Calculated properties

Task: estimate the HSE06 result for an Al atom occupying a Ga lattice site in tetragonal Zr$_{4}$ZnGa (I422) (1-in-4 replacement).
Answer: substitution energy 0.39 eV

Task: estimate the r²SCAN result for an Au atom occupying an Ag lattice site in tetragonal AgInGa$_{2}$ (P4/mmm) (1-in-8 replacement).
Answer: substitution energy -0.42 eV

Task: estimate the LDA result for an In atom occupying an Ag lattice site in cubic AgCuSn (F$\bar{4}$3m) (1-in-8 replacement) (remark: doubtful: it includes the strain energy of another functional's geometry).
Answer: substitution energy -0.45 eV

Task: estimate the HSE06 result for a Mg atom occupying an Ag lattice site in a sheet of Ag$_{2}$TcBr$_{6}$ (1-in-8 replacement) (remark: doubtful: the cells may differ in a second way, such as a distortion that only some of them made, so their differences needn't come from the stated change).
Answer: substitution energy -4.16 eV

Q: What does PBEsol give for As substituting for Se in stannite Cu2CdSnSe4 (I-42m) (1 in 16)?
A: The substitution energy is 0.97 eV.

Task: estimate the r²SCAN+rVV10 result for a Zr atom occupying a Ti lattice site (13-fold site) in tetragonal Ti$_{4}$Rh$_{3}$Co (P4/mmm) (1-in-16 replacement) (remark: doubtful: it includes the strain energy of another functional's geometry).
Answer: substitution energy 0.45 eV

Q: What does HSE06 give for a Cd atom occupying a Hg lattice site in tetragonal Ag$_{2}$HgI$_{4}$ (I$\bar{4}$2m) (1-in-8 replacement)?
A: The substitution energy is -0.96 eV.

Task: estimate the PBEsol result for Sn substituting for V in ZnV2O4 (I41/amd) (1 in 8).
Answer: substitution energy 2.98 eV

Q: What does BEEF-vdW give for a Cd atom occupying an Al lattice site in tetragonal MoCuAl$_{4}$ (I4/mmm) (1-in-16 replacement) (remark: doubtful: it includes the strain energy of another functional's geometry)?
A: The substitution energy is 0.89 eV.

Q: What does MACE-MPA-0 (machine-learned potential) give for a Ni atom occupying a Zn lattice site (next to 4 Ir and 4 Zn) in cubic TaIrZn$_{2}$ (F$\bar{4}$3m) (1-in-16 replacement)?
A: The substitution energy is 0.16 eV.

Task: estimate the PET-OMat-S (machine-learned potential) result for a Pt atom occupying a Co lattice site in hexagonal Zr$_{5}$CoPb$_{3}$ (P6$_{3}$/mcm) (1-in-4 replacement).
Answer: substitution energy -1.14 eV

Task: estimate the r²SCAN result for a Si atom occupying an Al lattice site (site 2 of 5) in orthorhombic Ga$_{3}$Al$_{5}$P$_{5}$Sb$_{3}$ (Pmm2) (1-in-10 replacement) (remark: doubtful).
Answer: substitution energy 1.71 eV

Q: What does SevenNet-l3i5 (machine-learned potential) give for In substituting for Ga (site 8 of 8) in Ga2AsSb (P1) (1 in 16)?
A: The substitution energy is 0.15 eV.

Task: estimate the r²SCAN result for Pd substituting for Fe in bcc Fe (Im-3m) (1 in 32).
Answer: substitution energy -0.31 eV

Task: estimate the r²SCAN result for Mo substituting for Ti in L12 TiPt3 (Pm-3m) (1 in 8).
Answer: substitution energy 3.25 eV

Q: What does r²SCAN+SOC give for a S atom occupying a P lattice site (8-fold site) in alpha-WP$_{2}$ (1-in-24 replacement) (remark: doubtful: it includes the strain energy of another functional's geometry)?
A: The substitution energy is 0.60 eV.

Q: What does r²SCAN give for Ir substituting for Ti in tetragonal SrTiO3 (I4/mcm) (1 in 8) (remark: doubtful)?
A: The substitution energy is 8.01 eV.

Task: estimate the PET-MAD-S 1.6 (machine-learned potential) result for a Cd atom occupying a Ga lattice site in trigonal GaBAs$_{2}$ (P3m1) (1-in-9 replacement).
Answer: substitution energy 1.55 eV

Q: What does PBEsol give for W substituting for Zr (14-fold site) in Zr5Si3 (Fmmm) (1 in 20)?
A: The substitution energy is 0.53 eV.

Task: estimate the LDA result for a Se atom occupying a P lattice site in chalcopyrite CdGeP$_{2}$ (1-in-16 replacement) (remark: doubtful: it includes the strain energy of another functional's geometry).
Answer: substitution energy 0.37 eV

Task: estimate the PBEsol+D3(BJ) result for a Zn atom occupying a Ga lattice site in tetragonal CuGaSiSe$_{4}$ (I$\bar{4}$) (1-in-5 replacement) (remark: doubtful: it includes the strain energy of another functional's geometry).
Answer: substitution energy 0.75 eV

Task: estimate the GAM result for Zn substituting for Ni in NiCuSn2 (Pmma) (1 in 8) (remark: doubtful: it includes the strain energy of another functional's geometry).
Answer: substitution energy 0.43 eV

Task: estimate the PBEsol result for Ag substituting for Cu in Nb4CuSi (P4/mcc) (1 in 8).
Answer: substitution energy 1.17 eV

Q: What does MACE-MPA-0 (machine-learned potential) give for a Ru atom occupying a Fe lattice site (14-fold site) in tetragonal TiTa$_{2}$Fe$_{3}$ (P4/mmm) (1-in-12 replacement)?
A: The substitution energy is -0.46 eV.

Task: estimate the MACE-MPA-0 (machine-learned potential) result for a Si atom occupying a C lattice site (4-fold site) in monoclinic CaC$_{2}$-III (1-in-48 replacement).
Answer: substitution energy 2.44 eV

Task: estimate the r²SCAN+rVV10 result for a Cd atom occupying an Al lattice site (11-fold site) in rhombohedral Ni$_{6}$ZnAl$_{8}$ (R$\bar{3}$) (1-in-16 replacement).
Answer: substitution energy 1.53 eV

Task: estimate the MS1 result for an Au atom occupying a K lattice site in hexagonal KLaO$_{2}$ (P6$_{3}$/mmc) (1-in-8 replacement) (remark: doubtful: it includes the strain energy of another functional's geometry).
Answer: substitution energy 2.70 eV

Q: What does HSE06 give for Cu substituting for Fe in Hf2Fe2Zn (P4/mbm) (1 in 12) (remark: doubtful: it includes the strain energy of another functional's geometry)?
A: The substitution energy is -0.49 eV.

Q: What does PBEsol give for a Cu atom occupying an Ag lattice site (next to 2 Ag, 4 Al and 6 Zn) in monoclinic Ag$_{3}$Zn$_{4}$Al$_{2}$ (C2/m) (1-in-12 replacement)?
A: The substitution energy is -0.02 eV.

Task: estimate the HSE06 result for a Cs atom occupying a Fr lattice site in hexagonal FrScSe$_{2}$ (P6$_{3}$/mmc) (1-in-8 replacement) (remark: doubtful: it includes the strain energy of another functional's geometry).
Answer: substitution energy -0.22 eV

Task: estimate the HSE06 result for a Sb atom occupying a Si lattice site in tetragonal Cu$_{2}$MnSiSe$_{4}$ (I$\bar{4}$2m) (1-in-4 replacement) (remark: doubtful: it includes the strain energy of another functional's geometry).
Answer: substitution energy 1.78 eV

Q: What does GAM give for Yb substituting for Si (site 2 of 2) in moganite (SiO2) (C2/c) (1 in 12) (remark: doubtful: it includes the strain energy of another functional's geometry)?
A: The substitution energy is 5.48 eV.